trigonal Zn2CaO3 in P3m1, no. 156 (at 12 GPa) was studied in DFT (PBEsol), where its relative volume change equals -8.444 %.
Within HSE06+D3, tetragonal CO2 (carbon dioxide) in P42/mnm, no. 136 (at 4 GPa) is found to have a relative volume change of -21.77 %.
rhombohedral P (elemental phosphorus) in R-3m, no. 166 (at 6 GPa) was studied in HSE06+D3, where its relative volume change equals -34.03 %.
Within r2SCAN meta-GGA, PtAu2AgIn2 in R3m (at 3 GPa) is found to have a relative volume change of -2.846 %.
Within HSE06+D3, rhombohedral Pt2TiS6 in R-3, no. 148 (at 3 GPa) is found to have a relative volume change of -8.654 %.
Within HSE06 hybrid DFT, tetragonal PbSnBe2As4 in I-4, no. 82 (at 1 GPa) is found to have a relative volume change of -1.461 %.
Within r2SCAN meta-GGA, rhombohedral Sc2GeO4 in R-3m, no. 166 (at 1.5 GPa) is found to have a relative volume change of -3.412 %.
Within HSE06 hybrid DFT, tetragonal InK2CsBr4 in I4/mmm, no. 139 (at 1 GPa) is found to have a relative volume change of -6.000 %.
Within r2SCAN meta-GGA, rhombohedral CuMg7O8 in R-3m, no. 166 (at 5 GPa) is found to have a relative volume change of -2.690 %.
tetragonal AlNi12P3 in P4/mmm, no. 123 (at 6 GPa) was studied in r2SCAN meta-GGA, where its relative volume change equals -2.526 %.
Within DFT (PBEsol), tetragonal In3Ni2Mn in P4/mmm, no. 123 (at 4.5 GPa) is found to have a relative volume change of -3.438 %.
Nb5Si3 in I4/mcm (at 12 GPa) was studied in r2SCAN meta-GGA, where its relative volume change equals -5.132 %.